{"formula": "ordered Sn0.5Ge0.5Se", "case": "two-dimensional crystal, biaxial in-plane strain ε = +4%", "xc": "PBEsol+SOC", "remark": "doubtful", "ionization energy [eV]": 5.05}
{"formula": "Mo3Se5Te", "case": "sheet", "xc": "PBEsol", "remark": "doubtful", "ionization energy [eV]": 5.11}
{"formula": "MgI2", "case": "sheet", "xc": "HSE06@PBE", "ionization energy [eV]": 6.94}
{"formula": "PtSnSe4", "case": "two-dimensional crystal, +2.4% in-plane uniaxial strain perpendicular to the shortest lattice vector, other dimensions fixed", "xc": "PBE0@PBE", "ionization energy [eV]": 6.43}
{"formula": "Bi2SeTe2", "case": "sheet, +2% uniaxial strain in its plane, at right angles to a shortest lattice vector, other dimensions held", "xc": "PBE", "remark": "doubtful", "ionization energy [eV]": 5.96}
{"formula": "ordered WSe1.5Te0.5", "case": "two-dimensional crystal", "xc": "PBE0@PBE", "remark": "doubtful", "ionization energy [eV]": 5.73}
{"formula": "ordered GaSe0.5S0.5", "case": "two-dimensional crystal, biaxial in-plane strain ε = +4%", "xc": "r²SCAN", "remark": "doubtful", "ionization energy [eV]": 6.03}
{"formula": "Bi2CdSe4", "case": "two-dimensional crystal, constrained to the PbBi2Se4 lattice", "xc": "revPBE+D3", "ionization energy [eV]": 5.89}